{"compound": "N3 Sc2 Y1", "space_group": "#12", "system": "+1.5% biaxial strain in the (001) plane", "method": "DFT-PBE", "maximum distance from Y to its first-shell neighbors [Å]": 2.401, "relative change in the (001) interplanar spacing [%]": -0.665}